With r²SCAN, we obtain for monoclinic Pd7Cu2 (space group C2/m, no. 12) a plasma frequency ω_p of 4.74 eV, a square root of the mean-square Fermi velocity of 3.32 ×10⁵ m/s, an interconnect figure of merit ρλ of 9.35 ×10⁻¹⁶ Ω m², an ω_p,min of 3.95 eV, a largest intraband plasma frequency of 5.15 eV and a best-axis ρλ of 7.84 ×10⁻¹⁶ Ω m². With r²SCAN+rVV10, we obtain for Y4AgTe3 (space group Cmmm) a plasma frequency ω_p of 2.84 eV, a square root of the mean-square Fermi velocity of 3.54 ×10⁵ m/s, an interconnect figure of merit ρλ of 24.8 ×10⁻¹⁶ Ω m², an ω_p,min of 2.57 eV, a largest intraband plasma frequency of 3.07 eV and a best-axis ρλ of 22.2 ×10⁻¹⁶ Ω m².